Simulation summary

r2SCAN meta-GGA predicts that the (10-10) surface of Ni3InSn2 [P6/mmm] (no spin) has a surface energy per unit area of 1.2 J/m².

r2SCAN meta-GGA predicts that the Hf3 O1 (0001) surface [R-3c, No. 167] has a surface energy per unit area of 2.0 J/m².

r2SCAN meta-GGA gives the La1 Li1 Nd1 O6 Sb1 (101) surface [P-1, No. 2] a surface energy per unit area of 1.1 J/m².

r2SCAN meta-GGA predicts that the Mo1 Ni8 (411) surface [I4/mmm, No. 139] has a surface energy per unit area of 2.5 J/m².

r2SCAN meta-GGA predicts that the EuGe2-type strontium digermanide (11-22) surface has a surface energy per unit area of 0.6 J/m².

r2SCAN meta-GGA predicts that the (103) surface of PbDy2O2 [I4/mmm] has a surface energy per unit area of 0.8 J/m².

r2SCAN meta-GGA predicts that the O8 Ta2 Zn3 (110) surface [C2/c, No. 15] has a surface energy per unit area of 0.7 J/m².

r2SCAN meta-GGA predicts that the (001) surface of Ti2MoIn [P4/mmm] has a surface energy per unit area of 1.6 J/m².

r2SCAN meta-GGA predicts that the Er3 S1 Tl1 (101) surface [Pnma, No. 62] has a surface energy per unit area of 1.1 J/m².

r2SCAN+U gives the rutile manganese(II) fluoride (210) surface a surface energy per unit area of 0.7 J/m².

r2SCAN+rVV10 predicts that the (10-1) surface of ZnTeO4 [P2/c] has a surface energy per unit area of 1.2 J/m².

r2SCAN meta-GGA gives the In2 Ir5 Sn5 (211) surface [I4mm, No. 107] a surface energy per unit area of 1.2 J/m².